DFT results

With r²SCAN, we obtain for Rh5MgSc6 [No. 71] an ε″ (interband, 3 eV) of 8.8 and an ε″ (interband, 5 eV) of 11. Calculations on SrNi2Al9 [I41/amd] with r²SCAN yield an ε″ (interband, 0.5 eV) of 140, an ε″ (interband, 0.75 eV) of 78, an ε″ (interband, 1 eV) of 56, an ε″ (interband, 1.25 eV) of 50, an ε″ (interband, 1.5 eV) of 40 and an ε″ (interband, 2 eV) of 27. With r²SCAN, we obtain for ZnSr2H6 [No. 164] a zinc 3d occupation number per atom of 10, a mean energy of the filled zinc 3d states measured from the valence band edge of -6.79 eV, a hydrogen 1s occupation number per atom of 1.6 and a mean energy of the filled hydrogen 1s states measured from the valence band edge of -3.34 eV. Calculations on CoBr2·4H2O [No. 14] with r2SCAN+U+rVV10 yield a ratio of bulk modulus to shear modulus of 1.94, a compressional wave velocity of 3.40 km s⁻¹, a vt of 1.88 km s⁻¹, a mean sound velocity vm of 2.10 km s⁻¹, a Debye temperature TD of 278 K and a κph,min of 0.79 W/(m·K).